Simulation summary

* CaTi4SiN3 (Cmcm): r²SCAN formation energy -1.49 eV atom⁻¹
* ScTi$_{5}$N$_{4}$ (Pmmm), dilute solid solution of copper: r²SCAN ΔH$_{sol}$(Cu) 2.79 eV, Cu solution enthalpy at saturation 2.86 eV, volume change per Cu solute atom -0.5 Å³, heat of solution at saturation minus that from the element 0.07 eV